Q: What does r2SCAN+rVV10 give for layered hexagonal GaN alloyed with Mg and Si (16.7% and 16.7% of the cation sublattice, respectively), flat layers imposed (clamped to the wurtzite phase's (0001) plane at -2% biaxial strain, one quasi-random Ga32Mg8Si8N48 cell) (remark: not checked against measurements)?
A: The energy relative to the wurtzite film is 620.7 meV per formula unit.

Task: estimate the DFT (LDA) result for layered hexagonal phase of ZnO with a cadmium cation fraction of 8.33%, constrained to stay flat (clamped to the wurtzite phase's (0001) plane at -3% biaxial strain, one quasi-random Zn44Cd4O48 cell) (remark: not checked against measurements).
Answer: energy relative to the wurtzite film 366.7 meV per formula unit

Q: What does DFT (PBEsol) give for layered hexagonal phase of GaN with a gadolinium cation fraction of 33.3%, constrained to stay flat (clamped to the wurtzite phase's (0001) plane at 0% biaxial strain, one quasi-random Ga32Gd16N48 cell) (remark: not checked against measurements)?
A: The energy relative to the wurtzite film is 330.9 meV per formula unit.